- CeOsZn11 (C2/m): PBE total magnetic moment per atom 0.00 μB/atom
- BaTiSe3 (P63/mmc): PBE total magnetic moment per atom 0.00 μB/atom
- LiFeO5As (P-1): r²SCAN+U total magnetic moment per atom 0.00 μB/atom
- Co4Fe9Si3 (Fm-3m): r2SCAN total magnetic moment per atom 1.70 μB/atom
- Heusler TiFe2Sb: r2SCAN total magnetic moment per atom 0.00 μB/atom
- TiCo3O5 (C2): r²SCAN+U total magnetic moment per atom 0.67 μB/atom
- CrMnNiO4 (C2/c): r²SCAN+U total magnetic moment per atom 0.71 μB/atom
- Ru3Gd2Ge5 (Ibam): r2SCAN total magnetic moment per atom 0.00 μB/atom